First-principles data

HSE06 (partly with r²SCAN force constants) + T-matrix and Boltzmann transport predicts that a Nb-for-Ga substitution in beta-Ga2O3 (space group C2/m) (octahedral Ga site, charge +1, 1 unpaired electron, no free-carrier scattering, averaged over directions) (remark: the same calculation in r2SCAN missed its lab check on dopants that give free carriers; the defect's scattering is probably a little low; leaves out scattering by the defect's spin or reorientation) has a phonon thermal conductivity at 300 K and a defect density of 1 × 10¹⁷ cm⁻³ of 16.2 W/(m·K), a lattice thermal conductivity κL (300 K, 1e18 defects/cm³) of 16.2 W/(m·K), a lattice heat conductivity for 1 × 10¹⁹ defects per cubic centimeter at 300 K of 16.1 W/(m·K), a lattice thermal conductivity at 300 K for a defect concentration of 1 × 10²⁰ cm⁻³ of 15.1 W/(m·K) and a lattice thermal conductivity (LTC) with 1 × 10^21 defects/cm^3 at T = 300 K of 10.9 W/(m·K). PBEsol (partly with r²SCAN force constants) + T-matrix and Boltzmann transport predicts that a Ti-for-C substitution in 3C-SiC (charge +1, 1 unpaired electron, Ti relaxed off the site, like an interstitial beside a vacancy, no free-carrier scattering, 1e20 defects/cm³) (remark: the same calculation in r2SCAN missed its lab check on dopants that give free carriers; leaves out scattering by the defect's spin or reorientation; may not be converged in the phonon mesh; from a small supercell, whose images affect the defect strongly; sensitive to a small gap between the defect's levels) has a lattice thermal conductivity at 300 K with defect scattering from the mass difference only of 285 W/(m·K).